Simulation summary

the reaction Ru(EtCp)(dmpd)* → Ru(cyclo[C(CHCH3)CHCHCHCH])(dmpd)* + H* on Ru(0001) precovered with 0.6 dmpd per nm², 1.59 nm² cell, dmpd: 2,4-dimethylpentadienyl / r²SCAN+rVV10//rev-vdW-DF2 (remark: the same calculation in rev-vdW-DF2 missed its lab check on clean surfaces' barriers; any barrier to entering the layer is left out) / E_a,app (from the gas-phase reactant) -1.29 eV
wurtzite AlN alloyed with Lu at 8.33% of the cation sites, (0001) film, -3% epitaxial strain, one Al44Lu4N48 SQS supercell / r²SCAN+rVV10 (remark: not checked against measurements) / stiffened longitudinal acoustic velocity along c 9.96 km/s